Calculated properties

A Ga atom (bonded to 4 O at 1.81 to 1.91 Å) in non-crystalline Ga-Zn oxide of metal composition Ga:Zn = 1:1 (non-defective cell, melt-quench realization 7) was studied in r2SCAN with semicore states (remark: such values missed their lab check; a learned potential made the glass), where its quadrupole coupling C_Q of ⁷¹Ga equals 17.5 MHz.
Within LAK on r2SCAN geometries, a Ga atom (bonded to 4 O; 3.91 Å from the defect) at an O vacancy (charge +2; the missing O was bonded to 3 Ga; nearest metals Ga at 1.9 Å, Ga at 2.8 Å, Ga at 2.9 Å, Ga at 3.1 Å and Ga at 3.6 Å) in non-crystalline Ga-Zn oxide of metal composition Ga:Zn = 5:1 (remark: such values missed their lab check; a learned potential made the glass; includes a lasting rearrangement of the glass) is found to have a quadrupole coupling C_Q of ⁷¹Ga of 18.5 MHz.
A Ga atom (bonded to 5 O at 1.86 to 2.06 Å) (the higher in coupling of 2 such) in amorphous In-Ga oxide (In:Ga = 1:2) (defect-free, quenched sample 8) was studied in LAK on r2SCAN geometries (remark: such values missed their lab check; a learned potential made the glass), where its quadrupole coupling C_Q of ⁷¹Ga equals -10.1 MHz.
Within r²SCAN, a Ga atom (bonded to 4 O; 2.80 Å from the defect) at an O vacancy holding two H (charge 0; as two H on metals; the missing O was bonded to 2 Ga and 1 Zn; nearest metals Ga at 2.0 Å, Zn at 2.0 Å, Ga at 2.3 Å, Ga at 3.2 Å and Ga at 3.2 Å) in amorphous Ga-Zn oxide (Ga:Zn = 2:1) (remark: such values missed their lab check; a learned potential made the glass) is found to have a quadrupole coupling C_Q of ⁷¹Ga of -19.2 MHz and a field-gradient asymmetry η of 0.65.